DFT results

r2SCAN+rVV10//rev-vdW-DF2 gives the reaction Hf(cyclo[C(CH2)CHCHCHCH])(MeCp)* → Hf(MeCp)* + cyclo[C(CH2)CHCHCHCH]* on Hf/N-terminated HfN(100) (remark: the same calculation in rev-vdW-DF2 missed its lab check; an adsorbate's ring lies on the surface, and has nearly left its metal; the barrier may be far too high, as the path may not begin at the reactant's lowest pose; DFT didn't follow the whole path) an ETS − EIS, with the adsorbed reactant as initial state of 1.58 eV.

DFT-PBEsol gives the band of the bend of SiH bonded to three Mo (the higher in wavenumber of 2 such; one mode per cell) at the reacting site before the step Cl* + SiH3* → SiH3Cl (earlier: SiH3Cl dissociates at its bond to Cl) on clean Mo(110) (1.1 nm² surface cell) (remark: not checked against measurements) an IR intensity per cell with the field normal to the surface of 0.0 km/mol.

r2SCAN+rVV10 gives the reaction La(acnac)2* + F* → La vacancy + LaF(acnac)2(g) (acnac = 4-iminopent-2-en-2-olate) at a top La atom (originally bonded to 9 F) on (0001) LaF₃ (1.33 nm² supercell) (remark: not checked against measurements; a state may be metastable) an etch product desorption energy of 5.73 eV.

DFT-r2SCAN predicts that Ga on Zn's site next to Na on Zn's site in wurtzite ZnO in P63mc (in its lowest form at each charge) (remark: not checked against measurements) has a P_min (q = 0), lowest principal value of the elastic dipole tensor Pij (P > 0 for expansion) of 3.1 eV, an intermediate eigenvalue of the elastic dipole tensor in charge state 0 (positive for lattice expansion) of 4.2 eV and an elastic dipole tensor, max. principal value (q = 0, > 0 for expansion) of 5.1 eV.

DFT-PBEsol predicts that HfO₂:Sr (Pca2₁, 6.25% cation-site substitution, 3.12% of O sites vacant for charge balance) (in-plane lattice fixed to the polar phase's (001) plane at 0% biaxial strain, most stable orientation of this phase, one Hf₃₀Sr₂O₆₂ special quasirandom structure) (remark: not checked against measurements) has an energy above the polar Pca2_1 film of 0.0 meV per formula unit.

RPBE on rescaled rev-vdW-DF2 geometries gives Ru(10-11) with subsurface interstitial C (C in its lowest-energy position at 2.15–4.3 Å depth, 1.5 atoms nm⁻²) (remark: the same calculation in rev-vdW-DF2 missed its lab check on pure metals) an energy change on absorbing C from CH₄(g) and releasing 2 H₂(g) (negative if energetically favourable) of 2.85 eV and an E − E(C on surface) of 1.99 eV.

DFT-PBEsol predicts that GaSb (gallium antimonide) in F-43m (under [100] uniaxial compressive stress) has a compressive Cauchy stress at a compressive strain of 12% of 4.66 GPa, a compressive Cauchy stress at a compressive strain of 14% of 4.79 GPa, a compressive Cauchy stress at a compressive strain of 16% of 4.77 GPa and a compressive Cauchy stress at a compressive strain of 18% of 4.64 GPa.

PBEsol on HSE06 geometries predicts that Ga_As–Ga_As in GaAs (gallium(III) arsenide) (charge -1, spin 1/2, about C1 symmetry, nucleus: Ga with 4 Ga at 2.37 to 2.53 Å, part of the defect, 3.59 Å from the atom with the most spin) (remark: sensitive to the k-mesh; rough, as it's sensitive to the k-mesh; the isotropic part lacks core polarization) has an A_iso(⁶⁹Ga) of 2.59 MHz and a dipolar hyperfine coupling T(⁶⁹Ga) (A∥ = A_iso + 2T) of 8.63 MHz.

DFT-r2SCAN gives W_Si in TiSi₂ (titanium disilicide) in Cmcm (lowest-energy inequivalent site) (remark: not checked against measurements) a heat of solution of tungsten (references: bulk W and bulk Si) of 1.77 eV.

r2SCAN ΔSCF on r2SCAN+rVV10 geometries predicts that a C atom (in C8H13Pt; bonded to 3 H and Pt; C-Pt 2.05 Å) of the adsorbed product of the step Pt(MeCp)Me3 → Pt(MeCp)Me2* + Me* on clean Rh(111) (surface coverage 1.01 nm⁻²) (remark: its lab check passed, but had no case like this; the product may have lower forms; a charge-transfer final state, so the main line may lie higher) has a C 1s binding energy (referenced to the Fermi level, calibrated to one measured line) of 283.42 eV.

ωB97M-V//ωB97X-D3(BJ) predicts that the reactant complex of the gas-phase protolysis Ti(NH2)I3 + NH3 → Ti(NH2)2I2 + HI (singlet) (remark: not checked against measurements) has an enthalpy relative to the separated reactants at 298 K of -71.7 kJ mol⁻¹.

HSE06 on r2SCAN geometries gives a Ga atom (bonded to 5 O; 3.69 Å from the defect) at interstitial H (charge +1; as a hydroxyl; nearest metals Ga at 2.5 Å, Ga at 2.7 Å, Ga at 2.7 Å, In at 2.7 Å and Ga at 3.3 Å) in In-Ga-O in the amorphous phase (In:Ga at. ratio 1:2) (remark: such values missed their lab check; a learned potential made the glass) a ⁷¹Ga C_Q of -23.8 MHz.

optB88-vdW//rev-vdW-DF2 gives the reaction COOH* → CO2* + H* on Ir(100) (remark: the same calculation in rev-vdW-DF2 missed its lab check) an ETS − EIS, with the adsorbed reactant as initial state of 1.09 eV.

HSE06 on r2SCAN geometries gives a Zn atom (bonded to 4 O at 1.91 to 2.22 Å) in Ga-Zn-O in the amorphous phase (Ga:Zn at. ratio 1:1) (defect-free, melt-quenched sample 6) (remark: such values missed their lab check; a learned potential made the glass) an electric quadrupole interaction constant C_Q(⁶⁷Zn) of 30.8 MHz.

r2SCAN+rVV10 gives S-on-O substitution near the interface between an amorphous HfO₂ overlayer and a MoS₂ monolayer (1.4 Å from interface 2 in a-HfO₂, coordinated by 3 Hf) (remark: one site in one model; one charge is only metastable; the glass itself may hold the carrier; a nearby site is lower; a lower state of another sort isn't counted; includes a wider rearrangement of the stack; the same calculation in HSE06 missed its lab check) a (+3/+2) charge transition level above the VBM of monolayer MoS₂ of -0.06 eV.

DFT-r2SCAN gives La on Ta's site in amorphous Ru37Ta37N26 (mean over sites) (remark: a learned potential made the glass) a Bader partial charge of lanthanum of 1.51 e, an atoms-in-molecules (AIM) volume of La of 19.1 Å^3, an on-site magnetic moment of La of 0 μ_B and a minimum interatomic distance to La of 2.39 angstrom.

r2SCAN-D4//ωB97X-D3(BJ) predicts that the gas-phase dissociative ionization e⁻ + NMe3 → NMe2⁺ (rearranged) + CH3 + 2 e⁻ (parent molecule: trimethylamine) has a thermodynamic threshold energy at 0 K of 8.88 eV.

HISS predicts that In occupying one Al site near the interface between (001)-oriented bixbyite In₂O₃ and an amorphous Al₂O₃ overlayer (1.7 Å into the amorphous Al2O3 from interface 1, at a site bonded to 4 O, Fermi level at the VBM of bixbyite In2O3, against tetragonal In and fcc Al) (remark: one site in one model; not converged with the cell's size; a hybrid's energy for a metal is a doubtful reference; not checked against measurements) has a formation energy (q = 0) of 3.71 eV.

LC-ωPBE-D3(BJ)/SMD//B3LYP-D4 with no outer waters predicts that the aqueous conversion of [TeO(C2HO4)2(OH)3]⁻ (octahedral, singlet, ligand bound by 2 carboxyl O, protonated at carboxyl O ×2) to [TeO(C2O4)2(OH)]⁻ (octahedral, singlet, ligand bound by 4 carboxyl O) (balanced by liquid water; ligand, in any protonation state: oxalate) (remark: not checked against measurements) has a Gibbs energy change under standard-state conditions at 25 °C of -35.6 kJ mol⁻¹.

PBE0-D3(BJ)//ωB97X-D3(BJ) predicts that the gas-phase ligand-exchange reaction RhH₂F₄ + AlH₃ → RhH₃F₃ + AlH₂F (remark: not checked against measurements; a species has a lower, rearranged form; a species is a high-lying quartet, not what would really form) has an enthalpy change of the reaction at 298 K of -313.8 kJ mol⁻¹.

DFT-HSE06 gives S_Si–Ga_Si in Si (silicon) (net magnetization 0 μB (q = +1), 1 μB (q = 0)) a generalised configuration coordinate offset ΔQ between the +1 and 0 charge states of 0.88 amu^½ Å and a max. atomic displacement, +1/0 of 0.07 angstrom.

DFT-r2SCAN predicts that V_O containing one H in a-SnO₂ (Fermi level at Ec, μ referenced to ½E[O₂] and ½E[H₂]) (remark: a learned potential made the glass; not checked against measurements; some of its traps are shallow in r2SCAN, and may ionise in a larger cell; at some sites another trap is over 1 eV lower) has a SD of E_form over sites (charge state -1) of 0.86 eV.

optB88-vdW//rev-vdW-DF2 gives SiHI₃* dissociation to SiHI₂* + I* over Si-terminated HfSi(210) (lattice constants b < c < a) (remark: not checked against measurements; an adsorbate has partly split) a ΔE_rxn (species adsorbed separately) of -0.96 eV.

DFT-PBEsol gives the band of the Hf-Cl stretch of Cl bonded to Hf (2 modes per cell) at the reacting site after the step O-HfCl3* + MeNH2 → O-HfCl2(NHMe)* + HCl (earlier: HfCl4 binds at O-H and loses Cl as HCl) on α-cristobalite SiO₂(101) surface with 4.9 single silanol groups per nm² (1.6 nm² surface cell) (remark: not checked against measurements; another conformer than in r2SCAN+rVV10; the product may have lower forms; less sure, as it couples to atoms that were held; rough, from few k-points) a sum of the two in-plane components of the infrared intensity per cell of 41 km/mol.